According to RPBE, a single Zn atom adsorbed on Re(0001) (remark: the same calculation in r2SCAN+rVV10 missed its lab check on barriers) has a hopping diffusion barrier in the easiest direction of 0.109 eV. According to rev-vdW-DF2, the reaction SiH₃N(CH₃)₂* → SiH₂N(CH₃)₂* + H* on Co/Si-terminated CoSi(100) precovered with 1.9 (Cp) per nm² (1.56 nm² surface supercell) (remark: this method missed its lab check on clean surfaces' barriers; the clean surface's cell may differ in width) has an energy of the transition state less that on the clean surface, both relative to the gas of 0.14 eV. According to PBEsol on HSE06 geometries, a substitutional platinum impurity at the zirconium site (Pt_Zr) in m-O₂Zr (charge +2, spin 1, about C1 symmetry, nucleus: O with 1 Pt at 1.98 Å and 3 Zr at 2.24 to 2.45 Å, 2.94 Å from the atom with the most spin) (remark: a lower, rearranged state exists) has an isotropic ¹⁷O hyperfine coupling a of -2.45 MHz, an axial ¹⁷O hyperfine coupling b (A∥ = a + 2b) of -7.91 MHz, a quadrupole coupling eQVzz/h of ¹⁷O of -5.60 MHz and a net spin on the atom (in its Voronoi cell) of 0.129 electrons. When Si (Fd-3m) is measured, the defect level above the valence band is 0.4 eV (for Fe, donor, heat-treatment centre attributed mostly to Fe) and the defect level below the conduction band is 0.75 eV (for Fe, donor, optical absorption or photoconductivity). At the r²SCAN with HSE06 band edges level, a substitutional iron dopant (Fe_Si) in Si-I (remark: less sure for a partly filled d or f shell; a lower state may be missing; this method missed its lab check) shows a transition level above valence band (+1/0) of 0.30 eV and a transition level below conduction band (+1/0) of 0.84 eV. According to r²SCAN+rVV10, the reaction O-Ta(NtBu)(NMe2)2* + NH3 → O-Ta(NtBu)(NH2)(NMe2)* + HNMe2 (co-reactant's ligand exchange; following O-H* + Ta(NtBu)(NMe2)3 → O-Ta(NtBu)(NMe2)2* + HNMe2; the grafted Ta is bonded to one O of the surface) on hydroxylated α-cristobalite SiO₂(101) (single silanols, 4.9 OH/nm²) (1.63 nm² surface cell) has a highest occupied level of the slab (before the step, relative to vacuum) of -5.35 eV, a lowest unoccupied level of the slab (before the step, relative to vacuum) of -1.02 eV and a change in the cell's outward dipole (at the transition state, from the surface before the step) of 0.19 e Å. According to r2SCAN meta-GGA, an O atom (bonded to 4 Zn; 3.66 Å from the defect) at interstitial H (charge -1; as a hydroxyl; nearest metals Zn at 2.2 Å, Zn at 2.3 Å, Zn at 2.3 Å, Zn at 2.4 Å and Zn at 2.5 Å) in gallium zinc oxide (amorphous, 1 Ga per 5 Zn) (remark: such values missed their lab check; a learned potential made the glass; it may ionize in a larger cell; metals trap two of the electrons, and in HSE06 such forms are almost never as stable as charge +1) has a quadrupole coupling C_Q of ¹⁷O of 2.03 MHz and a field-gradient asymmetry η of 0.48. According to harmonic transition-state theory on optB88-vdW//rev-vdW-DF2, the reaction AlH2(Cp)* → AlH(Cp)* + H* on Al-terminated NiAl(100) (remark: the same calculation in rev-vdW-DF2 missed its lab check on barriers; an adsorbate's ring lies on the surface, and has nearly left its metal) has a log10 of the forward rate constant in s⁻¹ (200 °C) of 6.7, a log10 of the forward rate constant in s⁻¹ (300 °C) of 7.9, a log10 of the forward rate constant in s⁻¹ (400 °C) of 8.8 and a log10 of the backward rate constant in s⁻¹ (300 °C, per site at unit coverages) of 6.3. According to PBE0-D3(BJ) on r²SCAN+rVV10 geometries, the reaction Se-Se + HF → Se-F + H-Se of one molecule with one Se-Se bond in As₂Se₃ (amorphous) (lowest located in a site search for this bond type) (remark: the same calculation in r2SCAN+rVV10 missed its lab check on reaction energies; a learned potential made the glass; the attacked bond doesn't fully break) has a reaction energy (from the free gas and the empty glass, negative if favourable) of 1.31 eV.